Calculated properties

Task: estimate the PBEsol result for RhOs2NiTa2 (space group Pmma, orthorhombic).
Answer: theoretical density 17.42 g/cm^3, decomposition energy ΔEd (compound minus competing phases) 47 meV per atom and density of states at the Fermi energy 0.48 per eV per atom

Q: What does r2SCAN give for a (001)-oriented Co2ThSi2 surface (space group I4/mmm, tetragonal)?
A: The meta-GGA (r2SCAN) adsorption energy for *H is -0.40 eV, the E_ads of CH3 (r2SCAN) is 0.20 eV and the E_ads(H) − E_ads(CH3) (r²SCAN) is -0.60 eV.

Q: What does r2SCAN+rVV10 give for Mg18GeSe6S13 (space group R3, rhombohedral)?
A: The bulk modulus B0 is 76 GPa.

Q: What does r2SCAN give for Hf2ScLaN4 (space group R-3m, rhombohedral)?
A: The cell volume per atom is 12.9 Å³ per atom.

Task: estimate the r2SCAN result for CoTe (cobalt monotelluride) (space group P63/mmc, hexagonal).
Answer: theoretical density 8.30 g/cm^3, decomposition energy ΔEd (compound minus competing phases) 86 meV per atom, cohesive energy 3.54 eV per atom and density of states at the Fermi energy 0.31 per eV per atom
Experiment gives it a density of 8.77 g/cm³ (B8).

Task: estimate the HSE06 result for GaInZnP4H4 (space group I-4, tetragonal).
Answer: Nv*K* for holes (HSE06) 2.7, mh* in the lightest direction (HSE06) 0.81 m0, HSE06-calculated hole mass mh along the highest-mass direction 0.92 m0, minimum vertical separation between the two highest valence bands near the VBM (HSE06) 0.02 eV, assured p-type complexity factor at the HSE06 level 2.7 and assured hole DOS mass mdh calculated with the HSE06 hybrid functional 1.64 m0

Task: estimate the BEEF-vdW, on RPBE's structures result for a (101)-oriented VNb2Te4 surface (space group C2/m, monoclinic) (slab: large).
Answer: BEEF-vdW hydrogen adsorption energy E_ads 0.43 eV

Task: estimate the HSE06 result for ZnBeTe2 (space group I-42d).
Answer: cell volume per atom 25.4 Å³ per atom

Task: estimate the the study of doping limits (r2SCAN, against HSE06's band edges) result for CaGaSnN3 (space group Cc).
Answer: p-type doping limit above the VBM 1.38 eV, depth of the n-type pinning level below the bottom of the conduction band 0.40 eV and lesser of the p-type doping limit above EV and the n-type doping limit below EC 0.40 eV

Q: What does r2SCAN+rVV10 give for Mo2Ta2TiMgO12 (space group Cmmm, orthorhombic)?
A: The net spin moment is 0.00 μ_B/atom.

Task: estimate the r2SCAN result for Ta2Sc5N8 (space group Immm, orthorhombic).
Answer: theoretical density 6.60 g/cm^3, decomposition energy ΔEd (compound minus competing phases) 55 meV per atom, cohesive energy 6.81 eV per atom and density of states at the Fermi energy 0.12 per eV per atom

Task: estimate the r2SCAN result for Cd4Nb3SbO14 (space group R-3m).
Answer: calculated band gap Eg 2.50 eV

Task: estimate the r2SCAN result for the (01-12) surface of InPF6 (space group R-3) (remark: perhaps lowered by a distortion).
Answer: surface energy per unit area 0.11 J/m2

Q: What does r2SCAN give for Na7Ba4CaMg4SiO32P7 (space group P1, triclinic)?
A: The cell volume per atom is 12.2 Å³ per atom.

Task: estimate the r2SCAN+rVV10 result for NaH (space group Pm-3m).
Answer: theoretical density 1.62 g/cm^3, decomposition energy ΔEd (compound minus competing phases) 151 meV per atom and cohesive energy 1.89 eV per atom
Experiment gives NaH (Fm-3m) a cohesive energy of 91.8 kcal/mol (298 K). Experiment gives NaH (rock-salt, Fm-3m) a density of 1.396 g/cm³.

Q: What does r2SCAN give for ZnCN2 (zinc carbodiimide) (space group P42/mmc, tetragonal) (without spin polarization)?
A: The enthalpy of formation is -0.10 eV per atom.